With r2SCAN+rVV10, we obtain for Fm3̄m calcium fluoride (111) on an I4̄2d silica(101) substrate, coincidence cell 2 a closest atomic contact across the interface of 1.60 Å.